{"compound": "C18H10F2N2Se4", "space_group": "P-1, triclinic", "method": "HSE06+D3(BJ)", "remark": "doubtful: it includes the strain energy of another functional's geometry", "ΔH_f [eV per atom]": -0.03}
{"compound": "Mn2FePt9", "space_group": "P-3m1, trigonal", "method": "DFT (PBEsol)", "average DOS within approximately ±0.4 eV of the Fermi level [states/eV per atom]": 0.818, "DOS spin polarization near E_F [%]": 4.90, "max. atomic spin moment m_s [μ_B]": 3.778}